Computed values

Within DFT (PBEsol), tetragonal CaPd2Ga2 [I4/mmm, tetragonal] is found to have an average volume per atom of 18.2 A^3/atom.
RaSr2(O2)3 [C2/c] was studied in r2SCAN meta-GGA, where its average volume per atom equals 15.6 A^3/atom.
Within r2SCAN+rVV10, monoclinic SbF5 [C2/c, monoclinic] is found to have an average volume per atom of 13.4 A^3/atom.
orthorhombic Ti7Sn3O20 [Cmmm, orthorhombic] was studied in HSE06 hybrid DFT, where its average volume per atom equals 10.8 A^3/atom.
tetragonal LiReO2F4 [P-421m, tetragonal] was studied in r2SCAN+rVV10, where its average volume per atom equals 11.8 A^3/atom.
Within r2SCAN meta-GGA, trigonal TaWTcC2N [P3m1, trigonal] is found to have an average volume per atom of 10.4 A^3/atom.
WNi6Sn [Pmmn] was studied in r2SCAN meta-GGA, where its average volume per atom equals 12.1 A^3/atom.
Sr7Ga2Te8 [R-3m] was studied in r2SCAN meta-GGA, where its average volume per atom equals 36.5 A^3/atom.
Within r2SCAN+rVV10, cubic RhSbS [P213, cubic] is found to have an average volume per atom of 18.4 A^3/atom.
Within r2SCAN+rVV10, cubic K2TeSe3 [P213, cubic] is found to have an average volume per atom of 33.5 A^3/atom.
hexagonal Sc2Zr3Pb2B8 [P-6m2, hexagonal] was studied in DFT (PBEsol), where its average volume per atom equals 13.0 A^3/atom.
Within r2SCAN meta-GGA, Ni3Nb7O20 [P-1] is found to have an average volume per atom of 11.2 A^3/atom.